DFT results

| formula | symmetry | system | method | remark | surface energy [J/m2] |
|---|---|---|---|---|---|
| Zr4BN | Imma | (101) surface | r2SCAN meta-GGA | - | 1.93 |
| FeCo2Si3 | Pnma | (121) surface | r2SCAN meta-GGA | - | 2.28 |
| Al₂MnNiO₆ | P-1 | (110) surface plane | r²SCAN+U | - | 1.38 |
| trirutile nickel(II) antimonate | - | (210) surface plane | r²SCAN+U | may be polar | 1.65 |